Simulation summary

Formula & System & Method & Remark & Result \\
\hline
H adsorbed on Si/Ti-terminated TiSi(210) & axes b < c < a, 1.0 H atoms/nm², most stable site & rev-vdW-DF2 & - & H local vibrational mode (LVM) frequency, lowest of three, host frozen 667 cm⁻¹; median of the three hydrogen vibration frequencies in the rigid-lattice approximation 924 cm⁻¹; ν$_{max}$(H) (highest of 3 modes, fixed host) 1190 cm⁻¹ \\
additional H atom in a-Ru$_{80}$P$_{20}$ & in one simulation cell, at the energetically most favorable site, 1.74, 1.83 and 2.11 Å from neighboring Ru atoms & r²SCAN & a learned potential made the glass & ν$_{min}$ of the three H modes (host fixed) 576 cm⁻¹; H local vibrational mode (LVM) frequency (middle of three, fixed host) 999 cm⁻¹; hydrogen vibrational wavenumber in the fixed host (highest of three modes) 1244 cm⁻¹ \\
Ti(0001) with H at the transition state for inward diffusion & 1.9 H atoms per nm², between the lowest-energy site up to 2.15 Å below the surface and the lowest-energy site 2.15–4.3 Å below it & rev-vdW-DF2 & magnetic, but relaxed without spin & H vibrational frequency (lower of two transverse modes, frozen lattice) 1122 cm⁻¹; H local vibrational mode (LVM) frequency, higher of two normal to the migration path, host frozen 1604 cm⁻¹ \\
subsurface H_i below the stepped Ru(10$\bar{1}$5) surface & H coverage 9.9 atoms/nm² (10 per cell), most weakly bound atom at its most stable site 2.15–4.3 Å below the surface, the rest staying adsorbed & rev-vdW-DF2 & - & H local vibrational mode (LVM) frequency, lowest of three, host frozen 824 cm⁻¹; median of the three hydrogen vibration frequencies in the rigid-lattice approximation 880 cm⁻¹; ν$_{max}$(H) (highest of 3 modes, fixed host) 953 cm⁻¹ \\
atomic H on the Pd(111) surface & the most weakly bound atom of an adsorbed layer of 10.1 H atoms/nm² (6 per cell), with the others left on the surface, most stable site & rev-vdW-DF2 & - & H local vibrational mode (LVM) frequency, lowest of three, host frozen 849 cm⁻¹; median of the three hydrogen vibration frequencies in the rigid-lattice approximation 857 cm⁻¹; ν$_{max}$(H) (highest of 3 modes, fixed host) 1014 cm⁻¹ \\